Calculations on a Ga atom (neighbours O at 1.88, 1.95, 2.03 and 2.11 Å; H at 1.55 Å; nearest metal Ga at 3.03 Å; 1.55 Å from the defect) at interstitial H (charge -1; as H on metal; nearest metals Ga at 1.6 Å, Ga at 2.7 Å, Ga at 3.2 Å, Ga at 3.2 Å and Zn at 3.4 Å) in Ga-Zn-O in the amorphous phase (Ga:Zn at. ratio 5:1) with LAK ΔSCF on r²SCAN geometries (remark: not checked against measurements; a learned potential made the glass; usually not the lowest form at this charge; includes a lasting rearrangement of the glass; without the cell's charged background, about 0.2 eV higher per unit of positive charge) yield a Ga 2p core-level shift (CLS) from the mean Ga binding energy in the pristine film of -0.61 eV.
Calculations on a Ga atom (neighbours O at 1.85, 1.87, 1.90 and 1.90 Å; nearest metal Ga at 3.08 Å) in amorphous In-Ga-Zn-O (In:Ga:Zn = 1:4:1) (defect-free, quenched sample 5) with LAK ΔSCF on r²SCAN geometries (remark: not checked against measurements; a learned potential made the glass) yield a Ga 2p core-level shift (CLS) from the mean Ga binding energy in the pristine film of 0.29 eV.